{"formula": "α-MgH2", "sg": "P42/mnm", "xc": "DFT (PBE)", "formation energy per atom [eV atom⁻¹]": -0.2, "experiment": "formation enthalpy = -75.3 kJ/mol, or -0.26 eV/atom (rutile)"}